DFT results

* stack of HfO₂ (monoclinic, (010) orientation) between TiN(001) electrodes with its oxygen content raised by 7.5 atoms/nm², Hf atom (bonded to 7 O at 2.04 to 2.38 Å; 2.1 Å from the defect's centre; 3.2 Å into the monoclinic HfO2(010) from the electrode's outer plane) at an O vacancy (2.1 Å into the monoclinic HfO2(010) from the electrode's outer plane) in a stack: LAK ΔSCF on r2SCAN geometries (remark: atoms' shifts narrowly missed their lab check; one small model of the interface; includes a wider rearrangement of the stack; the oxide's binding energies are probably too high) Hf 4f binding energy relative to gas-phase HfF₄ (solid referenced to the Fermi level, gas to the vacuum level) -8.17 eV